Cr2Ga0.75Al0.25C (P6_3/mmc), configurationally random alloy; DFT (r2SCAN); atomic volume: 11.8 Å³ per atom
MnMoSe4 (Cm); r2SCAN+rVV10; formation enthalpy: -0.56 eV atom⁻¹